Crystal, System, Theory, Remark, Work function of the uncoated surface [eV]
(111) face of bare iridium, "ordered monolayer of the phosphonic acid C12H11O3P (R-PO(OH)2 → RPO3H* + ½ H2, R = biphenyl-4-yl), areal density 5.24 nm⁻², 2-molecule supercell", optB88-vdW on rev-vdW-DF2 geometries, not checked against measurements; noisy by about 0.05 eV, 5.77